ordered CaI1.5Cl0.5 [C2/m] by r2SCAN+rVV10 → hole mass (at 8° from a) 1.4 m_e, hole mass (along b) 2.0 m_e, hole mass (at 8° from the normal to the ab plane) 7.4 m_e
C16H20F12O4 [P-1] by r2SCAN+rVV10 → hole mass (along a) 15 m_e
NaC2O2 [P21/c] by r2SCAN meta-GGA → hole mass (at 9° from the normal to the ab plane) 1.8 m_e, hole mass (along b) 2.3 m_e, hole mass (at 9° from a) 24 m_e
BaCuAs [I41md] by r2SCAN+rVV10 → hole mass (in the ab plane) 2.4 m_e, hole mass (along c) 0.16 m_e